Calculated properties

HSE run on HfNbTi2N2 (Pm) finished: theoretical VBM–CBM gap = 0.00 eV
r²SCAN+rVV10 run on K2PbSeSO8 (R3m) finished: hole effective mass (harmonic mean over directions) = 2.837 m0
HLE17 run on ordered Sc0.5Ga0.5N (P3m1), -1.5% uniaxial deformation along [1-100] finished: theoretical Eg (direct) = 2.768 eV
r²SCAN run on ordered Mg0.75Cd0.25Se (Cm) finished: mean nearest-neighbour (NN) distance of cadmium for a coordination number of 4 = 2.649 angstrom, mean nearest-neighbour (NN) distance of magnesium for a coordination number of 4 = 2.576 angstrom
HSE run on CuAlSn2O6 (R3) finished: lowest optical phonon frequency at Γ (imaginary shown as negative) = 96.67 cm⁻¹
r²SCAN run on CdAl4O7 (C2/c) finished: static εr = 9.5
BEEF-vdW run on Ti3VNiZn (Imm2) (remark: doubtful: the cell and its end members may not have kept one structure) finished: E_mix (ref. Ti4NiZn and V4NiZn, both P4/mmm) = 46.32 meV per atom
r²SCAN run on LaZrCo2Si2 (P-3m1), biaxial ε∥ = -2%, (0001) plane finished: volume per atom = 17.3 Å³/atom